Simulation summary

Crystal & Symmetry & Case & Method & Remark & Result \\
\hline
hydroxylated wurtzite ZnO(0001), with 5.6 bridging OH per nm² & - & Si atom (bonded to N and 3 C) of intact adsorbed SiMe3(NMe2), coverage 0.92 per nm² & r2SCAN on r2SCAN+rVV10 geometries & the slab has an unscreened polarization field; a bond of the surface opens & Bader charge on Si in the ground state 2.85 e; q_Bader(Si) with the core hole (hole charge included) 2.06 e; Bader electrons gained by the adsorbate upon core-hole creation (overestimates the charge transfer) 0.13 \\
HfO2 & P42/nmc & La on Hf's site & HSE06 hybrid DFT & not checked against measurements & maximum stable charge state 1 e; lowest stable defect charge state -2 e \\
TiN(100) with one N at 2.1 Å depth replaced by Hf & - & Hf moves off-site on relaxation & rev-vdW-DF2 & metastable, as a structure with a displaced host atom lies over 1 eV lower & signed vertical distance of Hf above the clean slab's top atoms -2.71 Å; shift of Hf from its lattice site 1.12 Å; Hf–N nearest-neighbour distance 2.08 Å; Hf–Ti nearest-neighbour distance 2.22 Å; Bader charge of the hafnium atom 0.61 e; greatest distance moved by a host atom 1.07 Å \\
Si–Si bond rupture in aqueous medium with OH⁻ as the etching species (silicon represented by the cluster SiH2(SiH3)–SiH3) & - & 1 M etchant, no further explicit water, associative path & DLPNO-CCSD(T)/CBS//B3LYP-D4 plus ωB97M-V/SMD solvation & this method missed its lab check; with so few waters the barrier may be far off & overall free-energy barrier ΔG‡ (25 °C, largest climb from the reactants or any earlier minimum) 31.6 kJ mol⁻¹; log10 of the Eyring rate constant per bond (s⁻¹) at 25 °C and 1 M etchant 7.3 \\